When a (001)-oriented surface of TiNiSi-type CoMnGe (3.5-Å-thick slab) is calculated with PET-OMat-S (machine-learned potential), the surface energy is 1.90 J/m². When a (101)-oriented surface of SnGeSe4 (space group #112) (10.1-Å-thick slab) is calculated with r2SCAN, the surface energy is 0.21 J/m². When a (100)-oriented surface of Pt2Ca2Ge (space group #43) (4.9-Å-thick slab) is calculated with optB88-vdW (remark: doubtful: it includes the strain energy of another functional's geometry), the surface energy is 1.19 J/m². When a (010)-oriented surface of SnSrS2 (space group #8) (8.8-Å-thick slab) is calculated with PBEsol, the surface energy is 0.33 J/m². We ran SevenNet-0 (machine-learned potential) on a (100)-oriented surface of Ag2F5 (space group #15) (13.5-Å-thick slab) and found that its surface energy is 0.06 J/m². When a (11-20)-oriented surface of Sn2Ni4YLa (space group #187) (10.9-Å-thick slab) is calculated with r2SCAN, the surface energy is 1.35 J/m². When the (100) surface of BaAu2InSn (space group I-4m2) (4.6 Å film) is calculated with HSEsol (remark: doubtful: it includes the strain energy of another functional's geometry), the surface energy is 0.76 J/m². We ran HSEsol on a (001)-oriented surface of In2NiCa (space group #63) (3.8-Å-thick slab) (remark: doubtful: it includes the strain energy of another functional's geometry) and found that its surface energy is 1.27 J/m². When a (100)-oriented surface of Al2Ag2La (space group #129) (11.0-Å-thick slab) is calculated with PET-MAD-S 1.6 (machine-learned potential), the surface energy is 1.23 J/m². When a (101)-oriented surface of AuNiBaP (space group #129) (3.7-Å-thick slab) is calculated with r2SCAN, the surface energy is 0.70 J/m². When a (11-20)-oriented surface of Hf2Te3 (space group #148) (10.3-Å-thick slab) is calculated with vdW-DF-cx (remark: doubtful: it includes the strain energy of another functional's geometry), the surface energy is 0.83 J/m². When the (101) surface of Y2ScTe2 (space group P4/mbm) (12.4 Å film) is calculated with BEEF-vdW (remark: doubtful: it includes the strain energy of another functional's geometry), the surface energy is 0.83 J/m². We ran PET-MAD-S 1.6 (machine-learned potential) on the (100) surface of BeCu2Br4 (space group I-42m) (5.6 Å film) and found that its surface energy is 0.16 J/m². We ran r2SCAN on a (110)-oriented surface of Co2VMg (space group #123) (6.1-Å-thick slab) (remark: doubtful) and found that its surface energy is 2.14 J/m². When a (100)-oriented surface of AlAg4Au (space group #65) (7.8-Å-thick slab) is calculated with r2SCAN, the surface energy is 1.08 J/m². We ran HSE06 on a (010)-oriented surface of PdK2S2 (space group #36) (17.2-Å-thick slab) and found that its surface energy is 0.53 J/m².